Simulation summary

formula	system	theory	remark	Rh 3d5/2 core-level binding energy (CLBE, Fermi-level reference, aligned to one measured peak) [eV]	Rh 3d5/2 core-level shift with respect to the substrate line [eV]
bare Rh(111)	surface Rh atom (bonded to 9 Rh, and to C and Hf of the adsorbate; 0.3 Å above the adsorbate-free surface's top heavy atom) beside intact adsorbed HfCp(NMe2)3, coverage 1.01 per nm²	RPBE ΔSCF on r2SCAN+rVV10 geometries	its lab check passed, but had no case like this; partly dissociated, with a bond stretched by over 18%	307.14	-0.08